[LDA] PtSi (Fm-3m): theoretical band gap = 0.00 eV [measured: PtSi (B31, Pnma): band gap 0 eV (a metal, no gap)]
[r²SCAN] orthorhombic B4P2AsSb (Pmm2), under uniaxial strain of -1% in the [001] direction: theoretical band gap = 0.76 eV
[r2SCAN+D3(BJ)] novgorodovaite (CaCH2O3Cl): theoretical band gap = 3.96 eV
[r²SCAN] orthorhombic ordered PbS0.5Te0.5 (Pmm2), under biaxial strain of +3% in the (100) plane, other dimensions fixed: theoretical band gap = 0.90 eV
[GGA-PBE] monoclinic Al3As2PO12 (C2), under uniaxial strain of +0.8% in the [001] direction: theoretical band gap = 4.06 eV
[r²SCAN] tetragonal ordered InP0.5As0.25Sb0.25 (P-4m2): theoretical band gap = 0.21 eV
[GGA-PBEsol] monoclinic YScTa2O8 (P2), under uniaxial strain of +0.8% in the [010] direction: theoretical band gap = 4.13 eV
[HSE] 2H-copper indium oxide, +3% [0001] uniaxial strain, lateral dimensions fixed: theoretical band gap = 1.46 eV
[HSE06@PBE] ordered Sn0.5Si0.5SSe, nanosheet, biaxial in-plane strain ε = +1.2%: theoretical band gap = 0.91 eV
[GGA-PBE] orthorhombic tridymite (silicon(IV) oxide) (C222_1): theoretical band gap = 5.63 eV [measured: SiO2 (quartz, P3121): band gap 9.0 eV (approximate)]
[GW (G0W0@LDA)] wurtzite beryllium telluride (P6_3mc): theoretical band gap = 3.10 eV [measured: BeTe (F-43m): band gap 2.8 eV (indirect)]
[GGA-PBE] trigonal CTi3O8 (P3m1): theoretical band gap = 2.67 eV
[LDA] rhombohedral LaPt2Si (R-3m): theoretical band gap = 0.00 eV
[WC] trigonal CdZn5O6 (P3m1), under 12 GPa pressure: theoretical band gap = 0.22 eV
[BLYP+D3] rhombohedral ordered Mg0.4Zn0.6O (R3m), biaxially strained by -0.8% in the (0001) plane: theoretical band gap = 1.51 eV [measured: Mg0.4Zn0.6O (alloy, wurtzite, P63mc): optical gap 4.35 eV (film, 298 K, direct-gap plot, excitonic edge, barrier layer, optical transmittance)]
[HSE] orthorhombic NaLiCrO4 (Cmcm), shear strain of +2.25% between the [001] and [100] directions: theoretical band gap = 3.96 eV